Task: estimate the DFT-LDA result for Bi_Te in GaNaTe2 in I-42d, no. 122 (1-in-16 replacement).
Answer: calculated widest DOS gap near the Fermi level EF 0.821 eV and calculated E_gap (HOMO-LUMO) 0.056 eV

Task: estimate the DFT (PBEsol) result for Ni2PtCoFe2 in P4mm, no. 99.
Answer: calculated band gap Eg 0.00 eV

Q: What does r2SCAN meta-GGA give for Mo2W2Cr2VTa in P-4m2, no. 115?
A: The average DOS within approximately ±0.4 eV of the Fermi level is 0.521 states/eV per atom and the ΔE_mix vs. P-4m2 TaVW4Mo2 and P-4m2 TaVCr4Mo2 is 40.27 meV atom⁻¹.

Task: estimate the DFT (PBEsol) result for Ru3Nb2Ti in P-3m1, no. 164.
Answer: min. optical phonon freq. at Γ (imag. as negative) 73.00 cm⁻¹